DFT results

Formula & Symmetry & Functional & Net moment [μB per atom] \\
\hline
Ag15B16AtO32 & P1, No. 1 & r2SCANh & 0.00 \\